Calculated properties

tetragonal Ta₃Ti (#123), neutral tantalum-site vacancy (next to 8 Ta), 32-atom supercell, Ti-rich conditions; HSE06 hybrid DFT (remark: doubtful: it includes the strain energy of another functional's geometry); defect formation enthalpy ΔH_f 2.46 eV
Ti₂ZrSe₆, neutral titanium-site vacancy in a sheet, 27-atom supercell, referenced to the pure elements; vdW-DF2 (remark: doubtful: it includes the strain energy of another functional's geometry); defect formation enthalpy ΔH_f 4.58 eV
tetragonal PtLa₄ (#87), neutral lanthanum interstitial, 25-atom supercell, Pt-rich conditions; r2SCAN meta-GGA; defect formation enthalpy ΔH_f 0.85 eV
Sn2PtSe6 (P-31m), neutral Se-on-Sn antisite, 27-atom cell, from the pure elements; r²SCAN+SOC (remark: doubtful: it includes the strain energy of another functional's geometry); defect formation enthalpy ΔH_f 2.03 eV
monoclinic Hf₂GeSiO₈ (#5), neutral hafnium-site vacancy (site 2 of 2), 24-atom supercell, referenced to the pure elements; DFT-LDA (remark: doubtful: it includes the strain energy of another functional's geometry); defect formation enthalpy ΔH_f 18.65 eV
orthorhombic RbFrSb₃ (#69), neutral rubidium-site vacancy, 30-atom supercell, referenced to the pure elements; r²SCAN+SOC (remark: doubtful: it includes the strain energy of another functional's geometry); defect formation enthalpy ΔH_f 2.21 eV
tetragonal BiSO (#139), neutral bismuth-site vacancy, 30-atom supercell, referenced to the pure elements; rMS-RPBEl (remark: doubtful: it includes the strain energy of another functional's geometry); defect formation enthalpy ΔH_f 3.07 eV
hexagonal In₃Cu₂Au₃Pd (#189), neutral boron interstitial, 27-atom supercell, referenced to the pure elements; HSE06 hybrid DFT (remark: doubtful: it includes the strain energy of another functional's geometry); defect formation enthalpy ΔH_f 2.21 eV